With DFT (r2SCAN), we obtain for an N vacancy near the interface of Si<sub>3</sub>N<sub>4</sub> on polar Al<sub>0.25</sub>Ga<sub>0.75</sub>N surfaces (d = 3.3 Å from interface 2 into Al<sub>0.25</sub>Ga<sub>0.75</sub>N, (000-1) N-face of Al<sub>0.25</sub>Ga<sub>0.75</sub>N abutting Si<sub>3</sub>N<sub>4</sub>, NN: 1 Al + 3 Ga) (remark: one site in one model; shallow levels aren't counted) a preferred charge state in the p-type limit (Fermi level at the Al<sub>0.25</sub>Ga<sub>0.75</sub>N VBM) of 3 e and a lowest-energy charge state with the Fermi level at the Al<sub>0.25</sub>Ga<sub>0.75</sub>N CBM of -1 e.